Computed values

Crystal	Symmetry	System	Functional	Remark	Result
half-Heusler ScAuSn	-	-	DFT-r2SCAN	-	bulk elastic modulus 101 GPa
triclinic RaV4O10	P-1, No. 2	-	r2SCAN+U	the magnetic order is undecided	maximum atomic magnetic moment μ_max 0.67 μ_B; magnetization 0.11 T; FM stabilisation energy against the most favourable competing order 0.0 meV per magnetic atom
2H-AgAlO2	-	-	DFT-HSE06	-	formation energy per atom -2.03 eV per atom
cubic CaSe	F-43m, No. 216	-	r2SCAN+rVV10	-	G-modulus 5.4 GPa; Young's modulus E 15.3 GPa
hexagonal Mg3Ir	P63/mmc, No. 194	-	BEEF-vdW	-	formation energy per atom -0.30 eV per atom
rhombohedral LiSbTe2	R-3m, No. 166	-	DFT-HSE06	-	calculated Eg (direct) 1.18 eV; calculated band gap in the presence of spin-orbit coupling 0.84 eV
triclinic KCu4(PO4)3	P-1, No. 2	-	DFT-r2SCAN	-	density 4.04 g/cm^3; decomposition energy (negative if stable) 2 meV per atom; atomization energy per atom 4.82 eV per atom
Gd11Ni4In9	Cmmm	-	DFT-r2SCAN	-	cell volume per atom 24.2 Å³ per atom
orthorhombic BaSrAuGe3	Fmmm, No. 69	-	DFT-r2SCAN	-	bulk elastic modulus 55 GPa
Ca2Pd7ZnP3	I-4m2	neutral Zn vacancy	DFT-r2SCAN	-	total magnetic moment difference (cell with one vacancy minus perfect cell) 0.00 μ_B
orthorhombic SrPtCd2	Cmcm, No. 63	-	r2SCAN+rVV10	-	density 8.97 g/cm^3; decomposition energy (negative if stable) -15 meV per atom; atomization energy per atom 3.27 eV per atom; N(EF) 0.50 per eV per atom
rhombohedral MgSO3	R-3, No. 148	-	DFT-r2SCAN	-	density 2.94 g/cm^3; decomposition energy (negative if stable) 76 meV per atom; atomization energy per atom 4.66 eV per atom